Crystal  Space group  System  Method  Remark  Result
CrMn2Al  P4/mmm  (110) surface, 6.0 Å film  DFT (r2SCAN)  doubtful  magnetic moment 0.81 Bohr magnetons per atom
triclinic Hf4S3Se3Te2  P1  neutral tellurium-on-selenium antisite (site 2 of 3), 24-atom simulation cell  vdW-DF-cx  -  DOS near EF (about ±0.4 eV) 0.208 states/eV per atom
monoclinic O7P2Sr2  C2/m  (110) slab, film 5.7 angstroms in thickness  DFT-PBEsol  -  calculated Eg (direct) 3.970 eV
plattnerite (O2Pb)  -  (100) slab, film 12.5 angstroms in thickness  MS2  doubtful: it includes the strain energy of another functional's geometry  E_surf 0.94 J/m2
monoclinic BBrCl4La4  C2/m  -  DFT-PBEsol  without LO-TO splitting  maximum zone-center phonon frequency (no LO-TO splitting) 375 cm⁻¹
monoclinic AsIn6P5  Pm  arsenic-site selenium, 1 of 4 replaced  DFT (r2SCAN)  doubtful  ΔE_sub 0.11 eV
hexagonal PbSe2Zn  P63mc  ultrathin sheet, layer number N = 1  G0W0+BSE  -  Eb (lowest direct exciton) 0.429 eV; energy of the first bright exciton 1.176 eV
tetragonal Ag2SiTe4Zn  I-42m  silicon-site antimony, 1 of 5 replaced  AK13  doubtful  total spin magnetic moment of the cell 1 μB